We ran PBEsol ΔSCF on r2SCAN+rVV10 geometries on a surface O atom (bonded to 2 H and Hf; donating an H bond to O; 0.1 Å below the adsorbate-free surface's top heavy atom) beside reacted SiCl4 (split into Cl3Si (on O) and Cl (on Hf)) on amorphous HfO2 with 6.7 OH groups/nm² (coverage 0.84 per nm²) (remark: its lab check passed, but had no case like this; one small patch, and a learned potential made the glass; other products may be lower) and found that its core-level O 1s binding energy (from the vacuum level of the adsorbate-free surface, calibrated to one measured line) is 538.75 eV and its core-level O 1s binding-energy shift (relative to the substrate's own line) is 4.24 eV.